| Crystal | System | Method | Remark | ΔE_B(In 1s, initial state) with respect to the pristine-film In average [eV] | Initial-state In 1s core-level binding energy shift relative to the same atom in the defect-free structure [eV] |
|---|---|---|---|---|---|
| amorphous In-Zn mixed oxide with a molar In-to-Zn ratio of 2:1 | In atom (bonded to 5 O; 3.00 Å from the defect) at interstitial H (charge -1; as a hydroxyl; nearest metals Zn at 2.4 Å, In at 2.8 Å, In at 2.9 Å, In at 3.0 Å and In at 3.1 Å) | r2SCAN meta-GGA | not checked against measurements; a learned potential made the glass; metals trap two of the electrons, and in HSE06 such forms are almost never as stable as charge +1; without the cell's charged background, about 0.2 eV higher per unit of positive charge; with the core hole its sign may differ | 0.03 | 0.33 |
| amorphous In-Ga mixed oxide with a molar In-to-Ga ratio of 3:1 | In atom (bonded to 6 O; 2.60 Å from the defect) at interstitial H (charge +1; as a hydroxyl; nearest metals Ga at 2.5 Å, In at 2.5 Å, In at 2.6 Å, In at 2.6 Å and In at 3.1 Å) | r2SCAN meta-GGA | not checked against measurements; a learned potential made the glass; without the cell's charged background, about 0.2 eV higher per unit of positive charge; with the core hole its sign may differ | 0.07 | 0.09 |
| amorphous In-Zn mixed oxide with a molar In-to-Zn ratio of 5:1 | In atom (bonded to 5 O; 3.90 Å from the defect) at an O vacancy holding two H (charge 0; as two H on metals; the missing O was bonded to 3 In; nearest metals In at 2.0 Å, In at 2.1 Å, In at 2.2 Å, In at 3.3 Å and Zn at 3.3 Å) | r2SCAN meta-GGA | not checked against measurements; a learned potential made the glass; with the core hole its sign may differ | 0.24 | -0.01 |
| amorphous multicomponent oxide with In, Ga and Zn cations in a mole ratio of 3:2:1 | In atom (bonded to 5 O; 3.64 Å from the defect) at an O vacancy (charge +2; the missing O was bonded to 1 In, 1 Ga and 1 Zn; nearest metals Ga at 2.1 Å, Zn at 2.1 Å, In at 2.2 Å, Ga at 3.1 Å and Ga at 3.3 Å) | r2SCAN meta-GGA | not checked against measurements; a learned potential made the glass; without the cell's charged background, about 0.2 eV higher per unit of positive charge; with the core hole its sign may differ | 0.48 | 0.40 |